First-principles data

Hf grain-boundary diffusion in the Σ = 11 (113)[1-10] symmetric tilt GB of FCC Cu | RPBE (remark: the same calculation in r2SCAN missed its lab check) | energy of the substitutional Hf above the most stable state of Hf there 0.00 eV | energy of the pair of substitutional Hf and a vacancy on Cu sites above the most stable state of Hf there 0.23 eV